ZrGeO4 [C2/m] by HSE06@PBE -> calculated Eg 5.50 eV
rocksalt lanthanum monoselenide by PW91 -> calculated Eg 0.00 eV [lab value: band gap 0 eV (NaCl type, a metal, no gap)]
monoclinic HfZrTi4N6 [#12], (100) face, 9.2 Å film by r2SCAN -> calculated Eg 0.00 eV
tetragonal ordered Mg0.2Hg0.8S [#119] by PBE+D3 -> calculated Eg 0.30 eV